Calculated properties

BaSr3Bi2S (#107) | SOGGA (remark: doubtful: the cell and its end members may not have kept one structure) | mixing energy relative to Sr4Bi2S and Ba4Bi2S in the I4/mmm structure: -37.48 meV per atom
Ba3SrBi2S (#71) | AM05 (remark: doubtful: the cell and its end members may not have kept one structure) | mixing energy relative to Sr4Bi2S and Ba4Bi2S in the I4/mmm structure: -32.43 meV per atom